Computed values

As measured, HfGeTe (P4/nmm) has a density of 9.88 g/cm³ (tetragonal, X-ray density) and a = 3.87, c = 8.5 Å (tetragonal). With PBEsol, we obtain for HfGeTe (P4/nmm) a crystallographic density D_x of 10.14 g/cm^3, a mean NN distance of 2.828 angstrom, a unit-cell parameter a of 3.842 angstrom, a cell parameter along the c axis of 8.405 angstrom and an average distance from the Te site to its 5 nearest neighbors of 2.976 angstrom.

Calculations on MgScZr2 (I-4m2) with PET-OMAD-S (machine-learned potential) yield a wavenumber of the lowest-lying optical phonon at the Brillouin zone centre (negative if imaginary) of 139.0 cm^-1.

Calculations on hexagonal CW (+1.6% strain applied along the [0001] axis) with PBEsol yield a wavenumber of the lowest-lying optical phonon at the Brillouin zone centre (negative if imaginary) of 558.1 cm^-1.

Calculations on FInMoO4 (C2/m) (+3% strain applied along the [001] axis) with DD-r2SCANH yield a calculated bandgap of 7.37 eV.

With r2SCAN, we obtain for B2 CoAl (Pm-3m) (+3% biaxial strain in the (111) plane) an average volume per atom of 11.8 Å3/atom.

With PBEsol, we obtain for BeHgMg2S4 (R3m) a formation energy from the elements of -0.94 eV atom⁻¹.

Calculations on Al2Br4ClI (P1) with PET-OMat-S+D3(BJ) (machine-learned potential) yield a formation energy from the elements of -1.37 eV atom⁻¹.

Calculations on TiGe (P-6m2) with HISS yield a total magnetic moment per atom of 0.61 Bohr magnetons per atom.

With HSE06+D3, we obtain for Si2Te3S (Cm) (remark: doubtful: it relaxed to a cell whose proportions differ from the given one's by over 8%) an average volume per atom of 35.1 Å3/atom.

With r2SCAN, we obtain for ordered In0.5Al0.5N (I-42d) (-0.5% strain applied along the [001] axis) an E_strain of 0.136 meV atom⁻¹ and a σ_uniaxial (tensile > 0) of -0.611 GPa.

Calculations on La5O12Si2 (C2/m) with BEEF-vdW yield a near-Fermi-level density of states (DOS, window half-width ≈ 0.4 eV) of 0.577 states/eV per atom.

Calculations on Ca2CdP2 (P3m1) with TASK yield a hole eff. mass (directional harmonic avg.) of 0.499 m₀.

Calculations on CaSnSr (F-43m) with PBEsol0 yield a wavenumber of the lowest-lying optical phonon at the Brillouin zone centre (negative if imaginary) of 124.6 cm^-1.

Calculations on HgS6Zn5 (P3m1) with PET-MAD-S 1.6+D3(BJ) (machine-learned potential) (remark: without LO-TO splitting) yield a highest phonon wavenumber at q = 0 (without LO–TO splitting) of 348 cm^-1.

With r2SCAN, we obtain for CHfSbTa (P63mc) (in the HfZrCSb lattice) an electron-phonon resistivity at 300 K of 32.9 μΩ·cm.

Calculations on Ag7Pt (Fm-3m) with HSEsol yield a calculated bandgap of 0.00 eV.

With HSE06, we obtain for Ge2NiPd2Ru (P-4m2) (uniaxial [001] strain of +1.5%, laterally clamped) a calculated bandgap of 0.00 eV.

With PBEsol+DMFT, we obtain for Fe5SiAs (P4/mmm) a maximum dynamically screened moment of a d shell in the paramagnetic state of 2.004 μ_B and a max. d-shell μ_inst of 2.389 μ_B.

With r2SCAN, we obtain for NbTiVW (F-43m) (+0.75% isotropic strain within the (001) plane) (remark: without LO-TO splitting) a highest phonon wavenumber at q = 0 (without LO–TO splitting) of 235 cm^-1.

With PBEsol, we obtain for Ca4Mg (I4/m) (remark: without LO-TO splitting) a highest phonon wavenumber at q = 0 (without LO–TO splitting) of 183 cm^-1.

As measured, BiFeO3 (R3c) has a highest zone-centre phonon of 525 cm⁻¹ (rhombohedral R3c, bulk sample, E mode, Raman spectroscopy). Calculations on R-phase BiFeO3 with r2SCAN (remark: without LO-TO splitting) yield a highest phonon wavenumber at q = 0 (without LO–TO splitting) of 630 cm^-1.

With SevenNet-l3i5 (machine-learned potential), we obtain for AgPdZr4 (Cmmm) a G_H of 24.19 GPa, a Young's modulus (Voigt–Reuss–Hill average) of 67.19 GPa, a Hill-averaged Poisson ratio of 0.389, a longitudinal wave speed c_L in a polycrystal of 4.184 km/s, a S-wave velocity of the polycrystalline material of 1.784 km/s and a Debye temperature from elastic constants of 217.3 K.

Calculations on Be2Hg2STe3 (Pmm2) (-1% isotropic strain within the (001) plane) with PBEsol yield an average volume per atom of 25.2 Å3/atom.

Calculations on I6PoRb2 (I4/m) with LDA (VWN) yield a calculated smallest direct gap of 1.794 eV.